Formula & Space group & Case & Method & Remark & Result \\
\hline
Sr2NBr & R3m & - & DFT (PBEsol) & - & G_Hill 27.53 GPa; Hill-averaged Young's modulus 69.55 GPa; single-crystal elastic constant C11 91.00 GPa; single-crystal elastic constant C12 33.69 GPa; single-crystal elastic constant C13 22.75 GPa \\
monoclinic TaNbPt₂S₆Se₂ & Cm & - & PBEsol+DMFT & - & theoretical energy band gap 0.00 eV \\
orthorhombic In₃AlPSb₃ & Amm2 & - & DFT (PBEsol) & - & formation energy per atom -0.10 eV atom⁻¹ \\
orthorhombic YAu & Cmcm & - & DFT (r2SCAN) & - & lowest Γ-point phonon frequency excluding acoustic modes (imaginary reported as negative) 70.26 cm⁻¹ \\
Be3HgTe4 & P-43m & - & hybrid DFT (HSE06) & - & theoretical energy band gap 1.77 eV \\
cubic Ba₂TiPdO₆ & Fm3̄m & - & DFT-LDA & - & hole effective mass (harmonic mean over directions) 2.531 m_e \\
monoclinic Sr₃Al₂As₃P & C2 & uniaxial strain ε = -2.4% along [100] & hybrid DFT (HSE06) & - & theoretical energy band gap 1.94 eV \\
rhombohedral NiAl₄ & R3̄m & - & HISS & - & theoretical energy band gap 0.00 eV \\
GaVO4 & Cmcm & - & DFT (r2SCAN) & doubtful & me* 3.37 m_e \\
tetragonal YInSbAsO₈ & I4̄m2 & - & DFT (PBEsol) & - & static relative permittivity 18.6 \\
monoclinic ordered InTe₀.₅Se₀.₅ & Cm & +3% axial strain along [010] at fixed cross-section & HSE06+D3 & - & average nearest-neighbor distance 2.732 angstrom; min. In–1NN distance 2.675 angstrom; first-shell In bond distance (max.) 2.862 angstrom \\
CaAgPtGe2 & I-4m2 & - & DFT (PBEsol) & - & electronic density of states near the Fermi level (within about 0.2 eV) 0.448 states/eV per atom; G_Hill 28.40 GPa; Hill-averaged Young's modulus 77.40 GPa; single-crystal elastic constant C11 140.8 GPa; single-crystal elastic constant C12 48.76 GPa; single-crystal elastic constant C13 81.51 GPa \\